K2 S6 Ti1 U1 in Cm was studied in r²SCAN, where its mean Bader charge (K) equals 0.85 e, its mean Bader charge (U) equals 2.16 e, its mean Bader charge (Ti) equals 1.87 e and its mean Bader charge (S) equals -0.96 e. Within r2SCAN+rVV10, Np3 Pb1 Rb3 Se8 in R-3m is found to have a mean Bader charge (Rb) of 0.81 e, a mean Bader charge (Pb) of 0.92 e, a mean Bader charge (Np) of 1.88 e and a mean Bader charge (Se) of -1.12 e.